Computed values

According to r2SCAN+rVV10, a rhombohedral La8Ge3Se5(0001) slab (No. 166) (terminated by half a plane of Se over 4 La) has a mean surface energy of 1.20 J/m² and a mean tensile surface stress averaged over directions of -0.2 N/m.
At the r2SCAN with HSE06 band edges level, a fluorine-for-selenium substitution in monoclinic CuZnGaSe3 (No. 8) (at (0.5, 0, 0.76) on Wyckoff site 2a, growth optimized to form this defect) shows a formation energy with Fermi level in mid gap of 1.53 eV.